DFT results

| Crystal | Case | Theory | Remark | one third of the trace of the ¹⁰¹Ru hyperfine tensor [MHz] | Axial HFC constant b for Ru-101 (A_parallel = a + 2b) [MHz] |
|---|---|---|---|---|---|
| monoclinic HfO2 | Ru_i defect, charge +3, spin 1/2, about Ci symmetry, nucleus: Ru with 6 O at 1.98 to 2.18 Å and 2 Hf at 2.58 Å, part of the defect and with the most spin | DFT-HSE06 | transition-metal guests' couplings missed their lab check; the orbital term is left out, and may be large | 83.0 | 35.5 |